Task: estimate the a search for surface states (r2SCAN+rVV10) result for Tm2TeS2 in Immm (remark: may differ on a face or cut of like energy; 4f levels left out).
Answer: theoretical in-gap extent of unoccupied surface states below the bulk CBM 0.00 eV, theoretical extent of occupied surface states into the band gap 0.00 eV and theoretical part of the energy gap E<sub>g</sub> taken up by surface states 0.00 eV

Task: estimate the a search for surface states (r2SCAN) result for cubic BeTe in F-43m.
Answer: theoretical in-gap extent of unoccupied surface states below the bulk CBM 0.38 eV, theoretical extent of occupied surface states into the band gap 0.00 eV and theoretical part of the energy gap E<sub>g</sub> taken up by surface states 0.38 eV

Q: What does a search for surface states (r2SCAN+rVV10) give for Zn8Te7Se in P-42m (remark: may differ on a face or cut of like energy)?
A: The theoretical in-gap extent of unoccupied surface states below the bulk CBM is 0.00 eV, the theoretical extent of occupied surface states into the band gap is 0.00 eV and the theoretical part of the energy gap E<sub>g</sub> taken up by surface states is 0.00 eV.

Q: What does a search for surface states (r2SCAN) give for orthorhombic Cu<sub>2</sub>ZnSiS<sub>4</sub> in Pmn2<sub>1</sub>?
A: The theoretical in-gap extent of unoccupied surface states below the bulk CBM is 0.00 eV, the theoretical extent of occupied surface states into the band gap is 0.00 eV and the theoretical part of the energy gap E<sub>g</sub> taken up by surface states is 0.00 eV.

Q: What does a search for surface states (r2SCAN+rVV10) give for Zn4Te3S in Pmm2 (remark: may differ on a face or cut of like energy)?
A: The theoretical in-gap extent of unoccupied surface states below the bulk CBM is 0.00 eV, the theoretical extent of occupied surface states into the band gap is 0.00 eV and the theoretical part of the energy gap E<sub>g</sub> taken up by surface states is 0.00 eV.

Q: What does a search for surface states (r2SCAN) give for SrAs2O6 in P-31m (remark: may differ on a face or cut of like energy)?
A: The theoretical in-gap extent of unoccupied surface states below the bulk CBM is 0.00 eV, the theoretical extent of occupied surface states into the band gap is 0.76 eV and the theoretical part of the energy gap E<sub>g</sub> taken up by surface states is 0.76 eV.

Q: What does a search for surface states (r2SCAN) give for Zn2TiO4 in P4322 (remark: may differ on a face or cut of like energy)?
A: The theoretical in-gap extent of unoccupied surface states below the bulk CBM is 0.00 eV, the theoretical extent of occupied surface states into the band gap is 0.28 eV and the theoretical part of the energy gap E<sub>g</sub> taken up by surface states is 0.28 eV.

Task: estimate the a search for surface states (r2SCAN) result for xenotime-type ScAsO<sub>4</sub>.
Answer: theoretical in-gap extent of unoccupied surface states below the bulk CBM 0.08 eV, theoretical extent of occupied surface states into the band gap 0.36 eV and theoretical part of the energy gap E<sub>g</sub> taken up by surface states 0.44 eV

Q: What does a search for surface states (r2SCAN) give for HgBeTe2 in I-42d (remark: may differ on a face or cut of like energy)?
A: The theoretical in-gap extent of unoccupied surface states below the bulk CBM is 0.00 eV, the theoretical extent of occupied surface states into the band gap is 0.00 eV and the theoretical part of the energy gap E<sub>g</sub> taken up by surface states is 0.00 eV.

Task: estimate the a search for surface states (r2SCAN+rVV10) result for monoclinic HgZn<sub>2</sub>S<sub>3</sub> in Cc (remark: may differ on a face or cut of like energy).
Answer: theoretical in-gap extent of unoccupied surface states below the bulk CBM 0.00 eV, theoretical extent of occupied surface states into the band gap 0.04 eV and theoretical part of the energy gap E<sub>g</sub> taken up by surface states 0.04 eV

Q: What does a search for surface states (r2SCAN+rVV10) give for Tl2Cu2SnTe4 in Fmm2 (remark: may differ on a face or cut of like energy; a narrow gap among heavy atoms, without spin-orbit coupling)?
A: The theoretical in-gap extent of unoccupied surface states below the bulk CBM is 0.00 eV, the theoretical extent of occupied surface states into the band gap is 0.01 eV and the theoretical part of the energy gap E<sub>g</sub> taken up by surface states is 0.01 eV.

Q: What does a search for surface states (r2SCAN) give for Ag3SnP7 in P21/m?
A: The theoretical in-gap extent of unoccupied surface states below the bulk CBM is 0.08 eV, the theoretical extent of occupied surface states into the band gap is 0.07 eV and the theoretical part of the energy gap E<sub>g</sub> taken up by surface states is 0.15 eV.